First-principles data

TbY2Au2As4 (C2/m); r2SCAN meta-GGA (remark: 4f moments left out); net magnetic moment: 0.00 μB/atom